First-principles data

When a nanosheet of HfS3Se3Zr2 is calculated with DFT (LDA), the valence band maximum below the vacuum level is 6.0 eV. We ran DFT-PBEsol on the (110) facet of cubic Cl6Fr2Ni [Fm-3m, no. 225] (3.6 Å thick layer) and found that its valence band maximum below the vacuum level is 6.4 eV. We ran EV93 on a nanosheet of hexagonal Br2HLa [P6_3/mmc, no. 194] (number of layers: 2) and found that its valence band maximum below the vacuum level is 6.9 eV. We ran optB86b-vdW on the (001) facet of monoclinic CuIrS2 [C2/m, no. 12] (12.2 Å thick layer) and found that its valence band maximum below the vacuum level is 5.1 eV. We ran DFT-r2SCAN on the (100) facet of tetragonal K3O4V [I-42m, no. 121] (13.9 Å thick layer) and found that its valence band maximum below the vacuum level is 5.0 eV. When the (001) facet of monoclinic Cd3Cl2O2 [P2_1/c, no. 14] (14.9 Å thick layer) is calculated with DFT-HSE06, the valence band maximum below the vacuum level is 7.0 eV. When the (010) facet of orthorhombic K2PdS2 [Cmc2_1, no. 36] (22.9 Å thick layer) is calculated with DFT (LDA), the valence band maximum below the vacuum level is 3.4 eV. When the (11-20) facet of rhombohedral ordered K0.8Na0.2At [R-3m, no. 166] (10.0 Å thick layer) is calculated with DFT-HSE06, the valence band maximum below the vacuum level is 5.8 eV. We ran DFT (LDA) on a nanosheet of monoclinic ordered InSe0.75S0.25 [P2/m, no. 10] (number of layers: 2) and found that its valence band maximum below the vacuum level is 5.9 eV. We ran DFT-HSE06 on the (110) facet of cubic Cl3FrTl [Fm-3m, no. 225] (15.6 Å thick layer) and found that its valence band maximum below the vacuum level is 6.7 eV. When a nanosheet of orthorhombic HfS4Sn [Pmc2_1, no. 26] (number of layers: 3) is calculated with r2SCAN+rVV10, the valence band maximum below the vacuum level is 6.9 eV. When the (100) facet of monoclinic Ge2Sn [C2/m, no. 12] (9.0 Å thick hydrogen-passivated film) is calculated with r2SCAN+rVV10, the valence band maximum below the vacuum level is 4.9 eV. When the (010) facet of monoclinic BiS6Sc3 [P2_1/m, no. 11] (7.5 Å thick layer) is calculated with DFT-PBEsol, the valence band maximum below the vacuum level is 5.8 eV. When the (110) surface of Cu2ZnGeS2Se2 [Pmn21] (10.0 Å film) is calculated with vdW-DF3-opt1, the valence band maximum below the vacuum level is 5.1 eV. When the (010) facet of monoclinic IMgSbSe2 [C2/m, no. 12] (4.0 Å thick layer) is calculated with EV93, the valence band maximum below the vacuum level is 5.7 eV. We ran vdW-DF2 on the (11-20) facet of trigonal CsRhSe2 [P-3m1, no. 164] (11.6 Å thick layer) and found that its valence band maximum below the vacuum level is 3.4 eV. We ran DFT-r2SCAN on the (001) facet of cubic CrF6La [Fm-3m, no. 225] (12.6 Å thick layer) and found that its valence band maximum below the vacuum level is 6.5 eV. We ran rVV10 on a nanosheet of monoclinic Mo2S3Se3Ti [Cm, no. 8] (1-layer) (remark: doubtful) and found that its valence band maximum below the vacuum level is 5.9 eV. When the (11-20) facet of trigonal Br6CrMgRb [P312, no. 149] (13.3 Å thick layer) is calculated with HISS, the valence band maximum below the vacuum level is 8.0 eV. When the (010) facet of orthorhombic ordered Sc0.75Al0.25N [Pmmn, no. 59] (11.1 Å thick layer) is calculated with DFT-r2SCAN, the valence band maximum below the vacuum level is 3.9 eV. When the (100) facet of tetragonal As2BaMg2 [I4/mmm, no. 139] (17.2 Å thick layer) is calculated with LAK, the valence band maximum below the vacuum level is 4.0 eV. We ran DFT-PBEsol on the (010) facet of M'-O4TaYb (5.3 Å thick layer) (remark: 4f levels left out) and found that its valence band maximum below the vacuum level is 7.9 eV. We ran DFT-PBEsol on the (010) facet of monoclinic Br2H2O2PbSr [Cm, no. 8] (8.1 Å thick layer) and found that its valence band maximum below the vacuum level is 5.7 eV. We ran DFT-r2SCAN on the (101) facet of tetragonal Cu2F8Zr [I422, no. 97] (4.7 Å thick layer) and found that its valence band maximum below the vacuum level is 7.5 eV.